According to r²SCAN, a (100) slab of Ge3 Li6 Pt8 Rh4 Si3 (C2/m) (remark: on (100), C next to Pt, O to Li and Si) has a r2SCAN CO₂* dissociation barrier of 0.52 eV.
At the r²SCAN level, the (112) surface of Ni4H3 (I4/mmm) (remark: on (112), next to Ni) shows a r2SCAN CO₂* dissociation barrier of 0.44 eV, an ETS for CO₂ dissociation in r2SCAN of 0.26 eV and a r2SCAN dissociative adsorption energy of CO₂ (adjacent fragments) of -1.20 eV.
According to r²SCAN, a (201̄) slab of In5 Se1 (C2/m) (remark: on the In side of (20−1), next to In) has a r2SCAN CO₂* dissociation barrier of 1.16 eV, an Ea(CO₂(g) dissociative adsorption, r2SCAN) of 1.05 eV and an ETS for CO₂ dissociation in r2SCAN of 1.05 eV.